trigonal Pd3Ti2Te8Se2 (P3m1, No. 156), neutral Ti antisite on the Pd site (Ti_{Pd}) (site 3 of 3), 45-atom cell, from the pure elements; rVV10; formation energy: -0.93 eV
orthorhombic SnPb3SSe3 (Amm2, No. 38), neutral Se vacancy (V_{Se}) (next to 4 Pb and 2 Sn), 32-atom cell, from the pure elements; vdW-DF-C09 (remark: doubtful: it includes the strain energy of another functional's geometry); formation energy: 2.63 eV
InGa3N4 (P-4m2), neutral In vacancy, 32-atom cell, from the pure elements; DFT (PBEsol); formation energy: 5.87 eV
monoclinic Zn2HgTe3 (Pm, No. 6), neutral Zn vacancy (V_{Zn}) (site 3 of 4), 24-atom cell, from the pure elements; DFT (PBEsol); formation energy: 1.82 eV
orthorhombic IrMgP (Pnma, No. 62), neutral P antisite on the Mg site (P_{Mg}), 24-atom cell, from the pure elements; DFT (PBEsol); formation energy: 2.17 eV
orthorhombic Ti2PbCaO6 (Amm2, No. 38), neutral interstitial Ti (Ti_{i}), 40-atom cell, from the pure elements; MACE-MPA-0+D3(BJ) (machine-learned potential); formation energy: 1.62 eV
InSe2, neutral Se antisite on the In site (Se_{In}) in a sheet, 24-atom cell, In-rich; SevenNet-l3i5 (machine-learned potential); formation energy: 2.41 eV
monoclinic Cd5S2Se3 (Cm, No. 8), neutral Se vacancy (V_{Se}) (site 2 of 3), 30-atom cell, from the pure elements; r2SCAN meta-GGA; formation energy: 2.96 eV